DFT results

compound & space group & functional & remark & result \\
\hline
CsH & Pm3̄m & PBEsol & - & G_VRH 11.69 GPa; Young's modulus (Voigt–Reuss–Hill average) 27.72 GPa; c11 44.85 GPa; c12 -0.39 GPa; c44 7.26 GPa \\
TiNb₂MoN₄ & P3m1 & PBE & - & ΔH_f -1.02 eV atom⁻¹ \\
InCuSc2O4 & P-6m2 & r²SCAN & without LO-TO splitting & highest Γ-point phonon frequency 718 cm-1 \\
PbGeSi₄N₈ & Pm & GFN1-xTB (tight binding) & - & calculated direct band gap 2.140 eV \\
KEuNi2As2 & P-3m1 & PBEsol & - & maximum local spin moment 6.371 Bohr magnetons \\
LiAlPtSn & F4̄3m & PBEsol & - & theoretical density 9.026 g cm⁻³; average nearest-neighbor distance 2.749 angstrom; cell length a 6.349 angstrom; avg. NN distance at the Al site (8 neighbors) 2.749 angstrom \\
Nb₅Se₄ & I4/m & PBEsol & - & ΔH_f -0.77 eV atom⁻¹ \\
Pb₃ZrTi₂O₉ & P4mm & HSE06 & - & calculated direct band gap 3.935 eV \\